| Compound | Case | Functional | Remark | Weight of the assigned motion in the band [%] |
|---|---|---|---|---|
| α-cristobalite SiO2(101) surface with 4.9 single silanol groups per nm² | band of the antisymmetric Hf-Cl stretch of Cl bonded to Hf (mixed with the skeletal bend at Si bonded to four O; 2 modes per cell) at the reacting site after the step Si-O-H* + HfCl4 → Si-O-HfCl3* + HCl (earlier: SiCl4 binds at O-H and loses Cl as HCl, then H2O replaces the grafted group's Cl with OH, releasing HCl (three times)), in-plane cell area of 1.6 nm² | r²SCAN+rVV10 | the product may have lower forms; less sure, as it couples to atoms that were held | 46 |